Compound; Space group; System; Functional; Remark; Result
wurtzite-type GaN with boron substituted on 4.17% of the cation sites; -; biaxially strained (-3%) (0001) film, single Ga46B2N48 SQS, coherent polarization reversal through the layered hexagonal phase; r2SCAN+rVV10; not checked against measurements; "polarisation switching barrier 645.8 meV per formula unit; E_reversed − E_initial (dopants fixed in place) 0.0 meV per formula unit"
Ru(0001)-(2×2) with 0.25 ML of O in hcp sites; -; Ti atom (bonded to 4 N, and to O of the surface) of intact adsorbed Ti(NMe2)4, surface coverage 0.99 nm⁻²; RPBE ΔSCF on r2SCAN+rVV10 geometries; "its lab check passed, but had no case like this; its calibration, in a metal, may not carry over; less sure for a transition metal in a compound"; Fermi-referenced Ti 2p3/2 XPS binding energy calibrated to a single measured peak 455.35 eV
amorphous Ta2O5 with 4.7 OH per nm²; -; "H2O adsorbed on a full inhibitor layer of butylphosphonic acid (bound by BuPO3H2 + OH* → PC4H10O3* + H2O; 4.7 per nm²), 1.27 nm² cell, gas at 10 Pa"; transition-state theory on HSE06-D3(BJ)//r2SCAN+rVV10; "r2SCAN+rVV10 missed its lab check on layers' densities and losses; one patch of a glass that a learned potential made; the reference surface relaxed to a lower form; the slab has a lower form"; log10(equilibrium coverage) of the molecularly adsorbed species at 250 °C, as a fraction of sites and with reactions neglected -6.8
amorphous Ga-Zn mixed oxide with a molar Ga-to-Zn ratio of 1:1; -; "Zn atom (neighbours O at 1.88, 1.97 and 2.01 Å; nearest metal Zn at 2.81 Å; 1.7 Å from the defect) at an O vacancy (charge +1; the missing O was bonded to 1 Ga and 3 Zn; nearest metals Zn at 1.6 Å, Zn at 1.7 Å, Zn at 2.4 Å, Ga at 3.1 Å and Ga at 3.3 Å)"; r2SCAN; "a learned potential made the glass; this form is never the stable one in HSE06"; "local s spin magnetization inside the PAW sphere 0.061 electrons; l = 1 projected spin population in the atom's PAW augmentation sphere 0.062 electrons; nd↑ − nd↓ in the atom's PAW sphere 0.007 electrons"
Si–O bond cleavage in Si(OH)F2-OSiH3 (a cluster model of SiO2) by H3PO4 together with H3O⁺ in aqueous solution; -; 1 M pre-complexed etchant, +3 explicit H2O, associative route; ωB97M-V/SMD//B3LYP-D4; this method missed its lab check; Gibbs free energy of the product complex relative to the separated reactants at 25 °C 39.4 kJ mol⁻¹
Cu2O(100) with 5.6 bridging OH per nm² (a model of copper's native oxide); -; "reaction Mo(cht)(CO)3 → C10H7MoO3* + H* (by C-H scission; Mo(cht)(CO)3 = tricarbonyl(cycloheptatriene)molybdenum), 1.43 nm² cell"; HSE06-D3(BJ)//r2SCAN+rVV10; not checked against measurements; reaction energy from the separated reactants to the adsorbed products 0.29 eV
CrTa2B2; P4/mbm, no. 127; r2SCAN-relaxed structure; r2SCAN; -; average Fermi velocity 3.58 ×10⁵ m/s
silicon (100) surface in the 2×1 reconstruction with one hydrogen atom at each end of every dimer; -; etch step (*Si)2(*SiH)Si(CH3) + HCl(g) → (*Si)2SiCl(CH3) + *SiH2 (HCl breaking the Si-Si dimer bond), periodic slab with a lateral area of 1.18 nm²; r2SCAN+rVV10; this method missed its lab check on barriers; "E(TS) − E(adsorbed reactants) 1.21 eV; energy of the transition state with respect to the infinitely separated reactants 1.05 eV; activation energy of the reverse reaction 1.74 eV; overall reaction barrier, taken as the greatest climb from any state to one after it 1.21 eV"
L10 ZnPd; -; -; r2SCAN+SOC + Boltzmann transport; the same calculation in r2SCAN missed its lab check; "a-axis phonon-limited resistivity at 295 K 4.98 uOhm cm; electron-phonon resistivity at 295 K along [001] 2.66 uOhm cm; orientationally averaged phonon-limited resistivity at 295 K 3.86 uOhm cm"
MoO2Br2* on NH-precovered Mo(110), 7.1 NH nm⁻²; -; simulation cell of 1.12 nm² in the surface plane; r2SCAN+rVV10//rev-vdW-DF2; "the same calculation in rev-vdW-DF2 missed its lab check on clean surfaces; the layer rearranges into a higher form than its reference, and a lower one may exist; it may split as it lands; the layer has a lower arrangement that the search missed; the search may have missed a lower arrangement of the layer"; change in adsorption energy relative to the clean surface (positive = weaker binding) 0.70 eV
isolated neutral S–Rb atom pair; -; lowest electronic state found, head-on collision, vs. center-of-mass energy; scalar-relativistic CCSD(T); not checked against measurements; "distance of closest approach at 1 eV 2.013 Å; distance of closest approach at 3 eV 1.883 Å; distance of closest approach at 10 eV 1.634 Å; distance of closest approach at 30 eV 1.345 Å; distance of closest approach at 100 eV 1.053 Å; distance of closest approach at 300 eV 0.776 Å"
O-vacancy defect near the Al2O3–4H-SiC(0001) interface; -; 3.4 Å into the amorphous Al2O3 from interface 1, the Si face, (0001), of 4H-SiC against Al2O3, at a site bonded to 3 Al, Fermi level at the VBM of 4H-SiC, against O2 molecules; HISS; "one site in one model; includes a wider rearrangement of the stack; not converged with the cell's size; a lower structure may be missing; not checked against measurements"; formation energy, charge state +2 2.23 eV
reaction Al(acac)I2* → AlI2* + acac* on Al-terminated θ-CuAl2(001); -; acac: acetylacetonate; harmonic transition-state theory on RPBE//rev-vdW-DF2; "an adsorbate has partly split; DFT didn't follow the whole path"; "200 °C forward rate constant, log10(k/s⁻¹) 2.0; 300 °C forward rate constant, log10(k/s⁻¹) 4.0; 400 °C forward rate constant, log10(k/s⁻¹) 5.4"
low-density amorphous SiO2 network; -; one CH4 molecule, energetically preferred site in one glass model, centered 3.2 Å from the nearest atom of the unperturbed network, closest approach H–O at 2.68 Å, guest at rest; r2SCAN+rVV10; the glass is a bond-switching model; "rigid-host harmonic ω_max of the guest 3150 cm-1; 2nd highest harmonic frequency from the guest-only partial Hessian 3140 cm-1; 3rd highest harmonic frequency from the guest-only partial Hessian 3120 cm-1; 4th largest harmonic wavenumber of the guest species with the host immobilized 3010 cm-1; 5th largest harmonic wavenumber of the guest species with the host immobilized 1550 cm-1; 6th largest harmonic wavenumber of the guest species with the host immobilized 1540 cm-1"
reconstructed, initially clean β-Si3N4(0001) slab with 3 F substituted for each of 5.3 N atoms per nm²; -; removal of one surface atom as SiF4(g), lateral cell area of 1.50 nm²; HSE06//r2SCAN+rVV10; "not checked against measurements; a rebuilt layer, which a real surface needn't reach; an upper bound"; removal energy of the most easily removed site found, with surface species providing any ligands 1.18 eV
TiO2 anatase; -; (001) thin film commensurately strained to SrVO3, film space group I41/amd; r2SCAN+rVV10; not checked against measurements; "normalized projection of the VBM onto O atoms 0.97; Ti weight at the conduction band minimum (CBM) 0.98"